Calculated properties

Ca<sub>2</sub>Cu<sub>3</sub>Ge<sub>5</sub> (001) (#72) by r²SCAN -> surface energy γ 0.82 J m⁻²